Computed values

DFT-r2SCAN gives LaScB12 [No. 123] a free-carrier plasma energy without interband screening of 4.76 eV, a lowest bare plasma energy over all polarisations of 4.34 eV, a lowest bulk plasmon energy of 1.63 eV, an energy width of the transparent range above the plasmon of 0.00 eV, a solar energy absorption of an opaque layer of 53 % and a VLT (10 nm film) of 64 %.

DFT-r2SCAN predicts that Mn2Ni3As [No. 166] has an elastic constant C11 of 257 GPa, an elastic constant C12 of 83.5 GPa, an elastic constant C13 of 104 GPa, an elastic constant C33 of 347 GPa, an elastic constant C44 of 72.4 GPa and an elastic constant C14 of 7.6 GPa.

DFT-r2SCAN predicts that Pd4Ag3Ga [No. 139] has an absolute value of the nuclear quadrupole coupling constant of gallium of 5.68 MHz and a highest zero-field quadrupole resonance frequency of the Ga nuclei of 2.84 MHz.

DFT-r2SCAN predicts that Ga2O3 [No. 60] has an energy above the ground-state hull of 77 meV atom⁻¹, a cohesive energy (E_coh) of 4.85 eV atom⁻¹ and a density of 6.63 g/cm3. Experiment gives Ga2O3 (corundum, R-3c) a density of 6.44 g/cm³ (calculated from unit cell). Experiment gives Ga2O3 (β, monoclinic, C2/m) a cohesive energy of 4.9031 eV per atom (0 K).

DFT-r2SCAN gives ordered Cu3Ge0.25Si0.75 [No. 123] a R at λ = 450 nm of 49 %, a R at λ = 550 nm of 77 %, a R at λ = 633 nm of 84 % and a R at λ = 650 nm of 84 %.

r2SCAN+U gives Co6O5F7 [No. 1] a V/N of 10.4 Å³/atom.

DFT-HSE06 predicts that K2WOCl5 [No. 107] has a computed minimum direct energy gap of 2.78 eV.

DFT-r2SCAN gives FeRh2Pt [No. 25] a ⟨ε2^inter⟩ (800–2500 nm) of 75.

DFT-r2SCAN gives TiMo2Ga2 [No. 127] a (ρλ)_max (worst transport axis) of 41.1 ×10⁻¹⁶ Ω m².

r2SCAN+rVV10 gives NaCdAuTe2 [No. 49] an E_form of -0.52 eV atom⁻¹.

DFT-r2SCAN gives CrRuP2 [No. 36] a spin polarization ratio at the Fermi level of 97 %.

DFT-r2SCAN gives RbKPb2F6 [No. 38] an absolute value of the nuclear quadrupole coupling constant of potassium of 3.36 MHz, a highest zero-field quadrupole resonance frequency of the K nuclei of 1.68 MHz, an EFG Vzz (Pb) of -16.4 ×10²¹ V/m² and a lead electric field gradient (EFG) asymmetry parameter of 0.01.

DFT-r2SCAN predicts that LiBiIn4S8 [No. 160] has an E_form of -0.79 eV atom⁻¹.

DFT-r2SCAN gives Zr2NiRuSb2 [I-42d] a me* (∥ ab) of 0.66 m_e and an electron mass parallel to the c-axis of 1.3 m_e.

r2SCAN+SOC predicts that Mn2CrSi [No. 225] has an orbital magnetic moment of manganese with spins along the a axis of 0.014 μ_B and an orbital magnetic moment of chromium with spins along the a axis of -0.018 μ_B.

DFT-r2SCAN predicts that PtAgAu6 [No. 123] has a V/N of 17.2 Å³/atom.

DFT-r2SCAN gives Ag3SeF2 [No. 71] a free-carrier plasma energy without interband screening of 3.20 eV, a lowest bare plasma energy over all polarisations of 0.84 eV, a lowest bulk plasmon energy of 2.73 eV, a threshold photon energy ħω_ib for interband absorption of 0.35 eV, an energy width of the transparent range above the plasmon of 0.35 eV and a solar energy absorption of an opaque layer of 64 %.

DFT-r2SCAN gives Sc2HfInC [No. 123] an unscreened plasma frequency of 3.13 eV, a Fermi velocity vF (rms) of 4.23 ×10⁵ m/s, a ρλ of 21.3 ×10⁻¹⁶ Ω m², a plasma frequency along the direction where it is lowest of 2.98 eV, a highest plasma frequency ωp in any direction of 3.42 eV and a ρ × λ (best axis) of 17.9 ×10⁻¹⁶ Ω m².

DFT-r2SCAN predicts that Tm6Co2Ga [No. 71] has an elastic constant C44 of 36.2 GPa, an elastic constant C55 of 30.5 GPa and an elastic constant C66 of 32.4 GPa.

r2SCAN+rVV10 gives SnTe2 [No. 122] an EFG Vzz (Sn) of 1.33 ×10²¹ V/m², a tin electric field gradient (EFG) asymmetry parameter of 0.00, an EFG Vzz (Te) of -61.2 ×10²¹ V/m² and a tellurium electric field gradient (EFG) asymmetry parameter of 0.36.

r2SCAN+SOC predicts that Cs2CeUSe6 [No. 225] has a spin-orbit split-off energy of 0.21 eV, a spin-orbit-induced spin splitting in the valence band of 0.00 meV, a valence-band spin-splitting constant of 0.00 eV Å, a CB spin splitting of 0.00 meV and a conduction-band spin-splitting coefficient α of 0.00 eV Å.

GW (G₀W₀@r2SCAN) gives Ca2MgAsP [No. 36] a computed minimum direct energy gap of 2.77 eV, a QP weight at the VBM of 0.76, a quasiparticle residue at the bottom of the conduction band of 0.78, a computed E_gap with SO coupling of 2.56 eV and a computed spin-orbit-corrected direct band-gap energy of 2.72 eV.

DFT-r2SCAN gives Mn2GaC [No. 166] a net spin moment of 0.00 Bohr magnetons per atom.

DFT-r2SCAN gives La3Pd4Zn2 [No. 12] an E_form of -0.75 eV atom⁻¹.